PET-OMat-S (machine-learned potential) gives rhodium at the cobalt position in TaCoCuAl (space group F-43m) (1 of 8 replaced) a ΔE_sub of -0.6 eV. HSE06 hybrid DFT predicts that germanium at the thallium position in AgCuTl2Cl6 (space group I4/mmm) (1 of 8 replaced) (remark: doubtful: it includes the strain energy of another functional's geometry) has a ΔE_sub of 0.3 eV. HSE06 hybrid DFT gives radium at the rubidium position in RbHS (rubidium bisulfide) (space group R3m) (1 of 12 replaced) (remark: doubtful: it includes the strain energy of another functional's geometry) a ΔE_sub of 0.9 eV. PET-OMat-S (machine-learned potential) predicts that iodine at the tellurium position (3-fold site) in BiTeO4 (space group P1) (1 of 8 replaced) has a ΔE_sub of 2.8 eV. r2SCAN meta-GGA gives cadmium at the silver position in PtAg2Cu3 (space group Pmmm) (1 of 12 replaced) a ΔE_sub of -0.5 eV. SOGGA11 gives rhodium at the cobalt position in TaCo3 (space group P6_3/mmc) (1 of 18 replaced) (remark: doubtful: it includes the strain energy of another functional's geometry) a ΔE_sub of -0.5 eV. HSE06 hybrid DFT predicts that mercury at the silver position (site 1 of 2) in Ag3BiSe4 (space group I-42m) (1 of 12 replaced) has a ΔE_sub of -0.3 eV. DFT (PBEsol) predicts that Fe substituting for Pt (site 3 of 3) in Y2TaPt4Ge3 (space group C222) (1 in 12) has a ΔE_sub of 1.0 eV. DFT (PBEsol) gives iodine at the tellurium position in Cd2SeTe (space group P3m1) (1 of 9 replaced) (remark: doubtful) a ΔE_sub of 0.2 eV. PET-OMat-S (machine-learned potential) gives arsenic at the selenium position in Cd6SSe2Te3 (space group Pmm2) (1 of 4 replaced) a ΔE_sub of 1.6 eV. r²SCAN+SOC gives barium at the lanthanum position (6-fold site) in La4Ti3O12 (space group R-3) (1 of 12 replaced) (remark: doubtful: it includes the strain energy of another functional's geometry) a ΔE_sub of 4.3 eV. GAM predicts that antimony at the arsenic position (8-fold site) in Ca6As3O2 (space group Fmmm) (1 of 9 replaced) (remark: doubtful: it includes the strain energy of another functional's geometry) has a ΔE_sub of 0.6 eV.